DFT results

When CdZn2In2O6 (R3m) (P = 2.5 GPa) is calculated with DFT-PBEsol, the lowest zone-centre optic mode frequency (negative when imaginary) is 39.18 cm⁻¹. We ran PET-OMAD-S (machine-learned potential) on Al2S3 (Imm2) and found that its lowest zone-centre optic mode frequency (negative when imaginary) is 56.63 cm⁻¹.